First-principles data

cubic ScAgCuIn intermetallic (F-43m, no. 216), (110)-oriented surface, 11.5 Å slab | AM05 (remark: doubtful: it includes the strain energy of another functional's geometry) | surface energy per unit area: 1.44 J/m2
trigonal GaRbSbH (P3m1, no. 156), bismuth-on-antimony substitution, 1 in every 9 substituted | LDA (remark: doubtful: it includes the strain energy of another functional's geometry) | substitutional energy: 0.26 eV
LaBr2 (lanthanum dibromide), selenium-on-bromine substitution in a sheet, 1 in every 24 substituted | WC (remark: doubtful: it includes the strain energy of another functional's geometry) | substitutional energy: 0.33 eV
CaMn7O12 (Im-3), neutral O vacancy, 40-atom cell, from the pure elements | PBEsol (remark: not the ground state) | defect formation energy: 4.03 eV
BiAsSe3, neutral selenium vacancy (next to 3 Bi) in a sheet, periodic cell with 45 atoms | HSE06 | E_vac − E_VBM: 5.53 eV
hexagonal Zr4InN3 (zirconium indium nitride) (P6_3/mmc, no. 194), neutral indium self-interstitial, periodic cell with 48 atoms | r2SCAN | density of states within about 0.4 eV of the Fermi energy: 0.314 states/eV per atom
orthorhombic ScTaCo2Bi2 intermetallic (Pmn2_1, no. 31), (100)-oriented surface, 6.4 Å slab | PBEsol | work function: 4.13 eV
trigonal ZnBi2O6 (zinc bismuth oxide) (P-31m, no. 162) | MACE-MPA-0 (machine-learned potential) | VRH shear modulus G: 30.41 GPa | aggregate Young's modulus Y (VRH): 83.33 GPa | C11: 191.1 GPa | C12: 115.5 GPa | C13: 66.67 GPa | C33: 126.5 GPa
monoclinic CsVSe2 (cesium vanadium selenide) (C2/c, no. 15), (001)-oriented surface, 5.3 Å slab | PBEsol+SOC | largest local magnetic moment (spin contribution): 1.886 Bohr magnetons | magnitude of the largest atomic orbital magnetic moment: 0.036 Bohr magnetons
tetragonal HfNi8 intermetallic (I4/mmm, no. 139), (110)-oriented surface, 10.7 Å slab | vdW-DF-C09 (remark: doubtful: it includes the strain energy of another functional's geometry) | surface energy per unit area: 3.03 J/m2
Zr4AuGa (P4/mcc), neutral Zr vacancy, 24-atom cell | r2SCAN+D3(BJ)-ATM | density of states within about 0.4 eV of the Fermi energy: 1.034 states/eV per atom
YZrB4 (P6/mmm) | LDA (remark: doubtful: it includes the strain energy of another functional's geometry) | enthalpy of formation: -0.94 eV atom⁻¹
orthorhombic Pb5S2SeTe2 (Imm2, no. 44), bromine-on-sulfur substitution (site 1 of 2), with 25% bromine | r2SCAN | calculated largest E_g near the Fermi energy: 0.579 eV | calculated energy gap between occupied and unoccupied states: 0.000 eV
TaNb2WS8 (Imm2), neutral S vacancy (site 3 of 4), 24-atom cell, from the pure elements | r2SCAN+D3(BJ) | defect formation energy: 2.63 eV
tetragonal Rb4TlF5 (rubidium thallium fluoride) (I4, no. 79) | HSE06 | lattice parameter along the a axis: 8.963 Å | unit-cell edge length c: 5.742 Å
MnFe4Ge3 (Im-3m) | r2SCAN (remark: doubtful) | highest phonon frequency at q = 0 for the cell used in the calculation: 262.7 cm^-1 | orbital moment m_orb of the most strongly magnetic element: 0.015 Bohr magnetons | mixing energy relative to Mn5Ge3 and Fe5Ge3 in the Im-3m structure: 16.41 meV/atom
trigonal Sn2FeSrBa2O9 (P3m1, no. 156) | r2SCAN (remark: doubtful: the cell and its end members may not have kept one structure) | mixing energy relative to Sr3FeSn2O9 and Ba3FeSn2O9 in the P-3m1 structure: 2.289 meV/atom
monoclinic RbCuTe3 (rubidium copper telluride) (C2/c, no. 15), zinc-on-copper substitution, 1 in every 6 substituted | rev-vdW-DF2 (remark: doubtful: it includes the strain energy of another functional's geometry) | substitutional energy: -0.40 eV
Mg8Au3Sn2 (Cmmm), (010) surface, 20.5 Å film | HSE06 | density of states within about 0.2 eV of the Fermi energy: 0.364 states/eV per atom
tetragonal BaMnP (barium manganese phosphide) (P4/nmm, no. 129), (100)-oriented surface, 7.5 Å slab | HSE06 | calculated band gap E_g: 0.00 eV
orthorhombic HfNb2P (hafnium niobium phosphide) (Cmcm, no. 63), (010)-oriented surface, 4.9 Å slab | HSE06 | work function: 3.74 eV
tetragonal BaPd2P4 (barium palladium phosphide) (I4/mmm, no. 139), (100)-oriented surface, 13.6 Å slab | HSE06 | work function: 4.28 eV
orthorhombic Mn6Co5Ni intermetallic (Immm, no. 71), (001)-oriented surface, 18.0 Å slab | BEEF-vdW | magnetic moment per atom: 2.23 μB/atom
tetragonal Ni2AuZn intermetallic (I-4m2, no. 119), (100)-oriented surface, 3.7 Å slab | MGGAC | calculated band gap E_g: 0.00 eV